DFT results

a free-standing (001) film of 6 cation layers cut from monoclinic (P21/c) ZrO2, 2×1 cell, bare, doped with 2 Dy for Zr and 1 O vacancy per 54 Å² cell, dopants in the second cation layer
functional: r2SCAN+rVV10
remark: not checked against measurements; includes a lasting rearrangement of the host
ECN_av(Dy): 6.0
mean Dy–ligand bond length: 2.287 Å
average atoms-in-molecules (AIM) charge on dysprosium: 2.13 e
distance between the two closest Dy atoms: 4.85 Å
minimum distance r_min from Dy to the O vacancy site: 2.10 Å
average bond vector change in regions remote from the dopants: 0.02 Å